Relaxed structures from a DFT study of the ligand transfer O* + GeF4 → O-GeF3* + F*, which hands F to a top Mg atom (originally bonded to 5 O) on bare MgO(100)

They can include metastable forms and reference structures, such as a clean host or a free molecule. Learned potentials proposed many of the starting structures, and made any amorphous part.

A slab (F4GeMg48O48), relaxed in r2SCAN+rVV10 with the first 32 atoms held:
101
Lattice="11.8655 0 0 0 11.8655 0 0 0 20" pbc="T T F"
O 1.464 1.476 6
O 4.431 1.476 6
O 7.397 1.476 6
O 10.364 1.476 6
Mg 2.948 2.96 6.04
Mg 5.915 2.96 6.04
Mg 8.881 2.96 6.04
Mg 11.847 2.96 6.04
O 1.464 4.442 6
O 4.431 4.442 6
O 7.397 4.442 6
O 10.364 4.442 6
Mg 2.948 5.926 6.04
Mg 5.915 5.926 6.04
Mg 8.881 5.926 6.04
Mg 11.847 5.926 6.04
O 1.464 7.408 6
O 4.431 7.408 6
O 7.397 7.408 6
O 10.364 7.408 6
Mg 2.948 8.892 6.04
Mg 5.915 8.892 6.04
Mg 8.881 8.892 6.04
Mg 11.847 8.892 6.04
O 1.464 10.375 6
O 4.431 10.375 6
O 7.397 10.375 6
O 10.364 10.375 6
Mg 2.948 11.859 6.04
Mg 5.915 11.859 6.04
Mg 8.881 11.859 6.04
Mg 11.847 11.859 6.04
Mg 1.458 1.469 8.114
Mg 4.431 1.48 8.136
Mg 7.405 1.469 8.114
Mg 10.364 1.473 8.116
O 8.881 2.956 8.115
O 11.847 2.956 8.115
Mg 1.469 4.442 8.136
Mg 4.431 4.442 8.091
Mg 7.393 4.443 8.136
Mg 10.364 4.443 8.112
O 8.881 5.928 8.115
O 11.847 5.928 8.115
Mg 1.457 7.416 8.114
Mg 4.431 7.405 8.136
Mg 7.404 7.416 8.114
Mg 10.364 7.412 8.116
O 2.945 8.892 8.114
O 5.917 8.892 8.115
O 8.884 8.895 8.112
O 11.844 8.895 8.112
Mg 1.462 10.375 8.116
Mg 4.431 10.375 8.111
Mg 7.4 10.375 8.116
Mg 10.364 10.375 8.112
O 2.945 11.858 8.115
O 5.917 11.858 8.115
O 8.884 11.855 8.113
O 11.844 11.855 8.112
O 2.959 2.971 8.152
O 5.903 2.971 8.152
O 2.959 5.914 8.152
O 5.903 5.914 8.152
O 1.433 1.444 10.223
O 7.429 1.445 10.223
O 4.432 1.469 10.215
O 10.364 1.476 10.232
Mg 8.898 2.96 10.197
Mg 11.83 2.959 10.197
O 1.457 4.443 10.215
O 7.405 4.442 10.215
O 10.364 4.442 10.229
Mg 8.898 5.925 10.197
Mg 11.829 5.925 10.197
O 1.433 7.44 10.223
O 4.431 7.416 10.215
O 7.429 7.44 10.223
O 10.364 7.409 10.231
Mg 2.949 8.909 10.197
Mg 5.914 8.91 10.197
Mg 8.887 8.897 10.197
Mg 11.841 8.898 10.197
O 1.465 10.375 10.231
O 4.431 10.375 10.229
O 7.398 10.375 10.232
O 10.364 10.375 10.234
Mg 2.949 11.841 10.197
Mg 5.914 11.841 10.197
Mg 8.887 11.852 10.197
Mg 11.841 11.852 10.197
Mg 2.843 2.854 10.273
Mg 6.02 2.855 10.269
Mg 2.843 6.031 10.27
Mg 6.018 6.031 10.271
O 4.432 4.443 10.383
Ge 4.431 4.442 12.14
F 3.191 3.202 12.423
F 5.668 3.206 12.437
F 3.193 5.678 12.436
F 5.67 5.681 12.427

A slab (F4GeMg48O48), relaxed in r2SCAN+rVV10 with the first 32 atoms held:
101
Lattice="11.8655 0 0 0 11.8655 0 0 0 20" pbc="T T F"
O 1.464 1.476 6
O 4.431 1.476 6
O 7.397 1.476 6
O 10.364 1.476 6
Mg 2.948 2.96 6.04
Mg 5.915 2.96 6.04
Mg 8.881 2.96 6.04
Mg 11.847 2.96 6.04
O 1.464 4.442 6
O 4.431 4.442 6
O 7.397 4.442 6
O 10.364 4.442 6
Mg 2.948 5.926 6.04
Mg 5.915 5.926 6.04
Mg 8.881 5.926 6.04
Mg 11.847 5.926 6.04
O 1.464 7.408 6
O 4.431 7.408 6
O 7.397 7.408 6
O 10.364 7.408 6
Mg 2.948 8.892 6.04
Mg 5.915 8.892 6.04
Mg 8.881 8.892 6.04
Mg 11.847 8.892 6.04
O 1.464 10.375 6
O 4.431 10.375 6
O 7.397 10.375 6
O 10.364 10.375 6
Mg 2.948 11.859 6.04
Mg 5.915 11.859 6.04
Mg 8.881 11.859 6.04
Mg 11.847 11.859 6.04
Mg 1.463 1.473 8.123
Mg 4.432 1.483 8.143
Mg 7.408 1.466 8.115
Mg 10.366 1.472 8.117
O 8.882 2.954 8.112
O 11.85 2.959 8.116
Mg 1.463 4.436 8.134
Mg 4.435 4.438 8.063
Mg 7.391 4.442 8.143
Mg 10.361 4.442 8.113
O 2.964 5.91 8.138
O 8.878 5.927 8.115
O 11.848 5.929 8.113
Mg 1.45 7.423 8.108
Mg 4.438 7.411 8.135
Mg 7.4 7.41 8.123
Mg 10.36 7.411 8.118
O 2.945 8.891 8.113
O 5.915 8.89 8.116
O 8.883 8.893 8.113
O 11.844 8.895 8.113
Mg 1.463 10.379 8.118
Mg 4.432 10.378 8.113
Mg 7.402 10.373 8.117
Mg 10.364 10.375 8.113
O 2.947 11.861 8.115
O 5.92 11.857 8.112
O 8.886 11.853 8.111
O 11.846 11.856 8.113
O 2.966 2.983 8.162
O 5.897 2.977 8.16
O 5.891 5.908 8.162
O 7.437 1.436 10.219
O 1.438 1.45 10.222
O 4.448 1.472 10.207
O 10.368 1.475 10.23
Mg 8.901 2.955 10.196
Mg 11.832 2.96 10.202
O 7.402 4.425 10.207
O 10.362 4.442 10.228
O 1.454 4.462 10.223
Mg 8.889 5.921 10.201
Mg 11.827 5.927 10.199
Mg 2.858 6.015 10.178
O 1.442 7.432 10.222
O 4.412 7.42 10.223
O 7.423 7.436 10.221
O 10.364 7.408 10.231
Mg 2.947 8.912 10.199
Mg 5.914 8.907 10.202
Mg 8.885 8.894 10.199
Mg 11.841 8.898 10.199
O 1.466 10.375 10.231
O 4.432 10.376 10.228
O 7.398 10.371 10.23
O 10.366 10.373 10.233
Mg 2.953 11.849 10.201
Mg 5.918 11.838 10.196
Mg 8.891 11.848 10.198
Mg 11.845 11.854 10.199
Mg 6.031 2.842 10.284
Mg 2.855 2.871 10.321
Mg 6.002 6.018 10.321
O 4.357 4.517 10.551
F 3.216 3.091 12.329
Ge 4.523 4.351 12.317
F 5.784 5.656 12.329
F 5.76 3.113 12.458
F 3.713 5.161 13.591

A slab (F4GeMg48O48), relaxed in r2SCAN+rVV10 with the first 32 atoms held:
101
Lattice="11.8655 0 0 0 11.8655 0 0 0 20" pbc="T T F"
O 1.464 1.476 6
O 4.431 1.476 6
O 7.397 1.476 6
O 10.364 1.476 6
Mg 2.948 2.96 6.04
Mg 5.915 2.96 6.04
Mg 8.881 2.96 6.04
Mg 11.847 2.96 6.04
O 1.464 4.442 6
O 4.431 4.442 6
O 7.397 4.442 6
O 10.364 4.442 6
Mg 2.948 5.926 6.04
Mg 5.915 5.926 6.04
Mg 8.881 5.926 6.04
Mg 11.847 5.926 6.04
O 1.464 7.408 6
O 4.431 7.408 6
O 7.397 7.408 6
O 10.364 7.408 6
Mg 2.948 8.892 6.04
Mg 5.915 8.892 6.04
Mg 8.881 8.892 6.04
Mg 11.847 8.892 6.04
O 1.464 10.375 6
O 4.431 10.375 6
O 7.397 10.375 6
O 10.364 10.375 6
Mg 2.948 11.859 6.04
Mg 5.915 11.859 6.04
Mg 8.881 11.859 6.04
Mg 11.847 11.859 6.04
Mg 1.465 1.476 8.112
Mg 4.435 1.476 8.136
Mg 7.397 1.476 8.09
Mg 10.36 1.476 8.136
O 2.948 2.962 8.115
O 11.847 2.962 8.115
Mg 1.465 4.445 8.116
Mg 4.424 4.449 8.115
Mg 7.397 4.439 8.136
Mg 10.371 4.45 8.114
O 2.945 5.929 8.112
O 5.912 5.926 8.115
O 8.883 5.926 8.115
O 11.85 5.929 8.113
Mg 1.465 7.409 8.112
Mg 4.428 7.409 8.116
Mg 7.397 7.409 8.112
Mg 10.367 7.409 8.116
O 2.945 8.889 8.113
O 5.911 8.892 8.115
O 8.883 8.892 8.115
O 11.85 8.889 8.113
Mg 1.465 10.372 8.116
Mg 4.424 10.368 8.114
Mg 7.398 10.379 8.136
Mg 10.371 10.368 8.115
O 2.948 11.855 8.115
O 11.847 11.856 8.115
O 5.926 0.004 8.152
O 8.869 0.005 8.152
O 5.926 2.948 8.152
O 8.869 2.948 8.152
O 1.465 1.476 10.229
O 4.424 1.474 10.215
O 10.371 1.478 10.215
Mg -0.001 2.959 10.197
Mg 2.931 2.958 10.197
O 1.465 4.442 10.232
O 7.399 4.45 10.215
O 4.4 4.474 10.223
O 10.395 4.474 10.223
Mg 2.942 5.932 10.197
Mg 5.915 5.943 10.197
Mg 8.88 5.943 10.197
Mg 11.853 5.932 10.198
O 1.465 7.409 10.234
O 4.431 7.409 10.232
O 7.397 7.409 10.229
O 10.364 7.409 10.232
Mg 2.942 8.886 10.198
Mg 5.915 8.875 10.197
Mg 8.88 8.875 10.197
Mg 11.853 8.886 10.197
O 4.4 10.344 10.223
O 10.395 10.344 10.223
O 1.465 10.375 10.232
O 7.396 10.368 10.215
Mg 2.93 11.859 10.197
Mg 11.864 11.859 10.197
Mg 5.81 3.063 10.274
Mg 8.985 3.064 10.267
Mg 5.81 11.754 10.267
Mg 8.985 11.754 10.274
O 7.397 1.476 10.385
Ge 7.398 1.475 12.142
F 8.64 0.233 12.416
F 6.155 2.717 12.416
F 6.164 0.241 12.452
F 8.631 2.709 12.452

A slab (F4GeMg48O48), relaxed in r2SCAN+rVV10 with the first 32 atoms held:
101
Lattice="11.8655 0 0 0 11.8655 0 0 0 20" pbc="T T F"
O 1.464 1.476 6
O 4.431 1.476 6
O 7.397 1.476 6
O 10.364 1.476 6
Mg 2.948 2.96 6.04
Mg 5.915 2.96 6.04
Mg 8.881 2.96 6.04
Mg 11.847 2.96 6.04
O 1.464 4.442 6
O 4.431 4.442 6
O 7.397 4.442 6
O 10.364 4.442 6
Mg 2.948 5.926 6.04
Mg 5.915 5.926 6.04
Mg 8.881 5.926 6.04
Mg 11.847 5.926 6.04
O 1.464 7.408 6
O 4.431 7.408 6
O 7.397 7.408 6
O 10.364 7.408 6
Mg 2.948 8.892 6.04
Mg 5.915 8.892 6.04
Mg 8.881 8.892 6.04
Mg 11.847 8.892 6.04
O 1.464 10.375 6
O 4.431 10.375 6
O 7.397 10.375 6
O 10.364 10.375 6
Mg 2.948 11.859 6.04
Mg 5.915 11.859 6.04
Mg 8.881 11.859 6.04
Mg 11.847 11.859 6.04
Mg 1.468 1.478 8.004
O 2.911 0.011 8.148
Mg 4.464 1.499 8.15
Mg 7.377 1.501 8.14
Mg 10.358 1.478 8.144
O 5.91 2.959 8.091
O 8.901 2.957 8.125
Mg 1.475 4.444 8.139
Mg 4.471 4.439 8.133
Mg 7.373 4.426 8.142
Mg 10.338 4.46 8.114
O 2.938 5.926 8.114
O 5.916 5.937 8.111
O 8.882 5.934 8.108
O 11.849 5.92 8.122
Mg 1.468 7.405 8.114
Mg 4.439 7.402 8.122
Mg 7.392 7.402 8.116
Mg 10.353 7.405 8.118
O 2.944 8.9 8.121
O 5.913 8.893 8.113
O 8.877 8.889 8.111
O 11.848 8.898 8.122
Mg 1.467 10.37 8.13
Mg 4.451 10.367 8.115
Mg 7.393 10.379 8.123
Mg 10.342 10.358 8.111
O 5.909 11.852 8.12
O 8.898 11.855 8.121
O 0.011 0.015 8.166
O 0.011 2.933 8.164
O 2.912 2.928 8.159
Mg 5.936 0.023 10.228
O 4.379 1.437 10.202
O 7.437 1.455 10.211
Mg 3.099 3.046 10.236
Mg 8.834 2.973 10.222
Mg 11.734 3.1 10.233
O 4.424 4.503 10.188
O 7.421 4.469 10.208
O 10.338 4.482 10.22
Mg 2.963 5.94 10.201
Mg 5.921 5.911 10.222
Mg 8.859 5.931 10.203
Mg 11.838 5.949 10.204
O 1.461 7.41 10.235
O 4.428 7.419 10.231
O 7.394 7.416 10.23
O 10.363 7.409 10.232
Mg 2.959 8.87 10.203
Mg 5.92 8.885 10.203
Mg 8.86 8.879 10.2
Mg 11.836 8.859 10.202
O 4.447 10.348 10.233
O 10.33 10.333 10.22
O 1.466 10.403 10.248
O 7.393 10.371 10.232
Mg 11.728 11.716 10.235
Mg 3.056 11.77 10.2
Mg 8.85 11.852 10.207
O 10.438 1.474 10.257
O 1.464 4.409 10.251
Mg 5.949 2.976 10.593
O 1.558 1.47 10.802
Ge 1.016 1.459 12.432
F 5.771 2.945 12.411
F 0.001 0.074 12.564
F 0.03 2.855 12.61
F 2.129 1.401 13.694
